## zinc-blende BN, Sr on the B site
DD-RSH-CAM results
remark: this charge state isn't settled
distance between Sr and its nearest neighbor N in the 0 charge state: 1.96 Å
Δr(Sr) from the lattice site, q = 0: 0.26 Å
distance between Sr and its nearest neighbor N in the -1 charge state: 2.01 Å
Δr(Sr) from the lattice site, q = -1: 0.03 Å